Computed values

1. Mo [Im-3m], randomly placed Ge atoms on Mo sites, 6.0 per 100 lattice sites, atoms at rest, averaged over directions: LDA + Kubo-Greenwood on PBEsol geometries residual resistivity ρ_0 43.9 micro-ohm cm, specific residual resistivity of the defects ρ_0/c 7.3 μΩ cm per % of sites
2. Ta [#229], Ag randomly substituted for Ta, concentration of 3.0 per 100 host sites, no thermal vibrations, isotropic average: PBEsol + Kubo-Greenwood residual resistivity ρ_0 13.3 micro-ohm cm, specific residual resistivity of the defects ρ_0/c 4.4 μΩ cm per % of sites
3. Al3V [I4/mmm], antisite disorder, D022 structure, long-range order parameter 0.00, where 1 is ordered and 0 random, begun with parallel moments, atoms at rest, averaged over directions, two spin channels in parallel: PBEsol + Kubo-Greenwood (remark: not checked against measurements; spin mixing could raise it; a cell changed shape, which a film might not allow) residual resistivity ρ_0 136 micro-ohm cm
4. NiAl [#221], Rh randomly substituted for Ni, Ni-site fraction 6%, overall site fraction 2.8/100, no phonons, direction-averaged: PBEsol + Kubo-Greenwood residual resistivity ρ_0 6.3 micro-ohm cm, specific residual resistivity of the defects ρ_0/c 2.2 μΩ cm per % of sites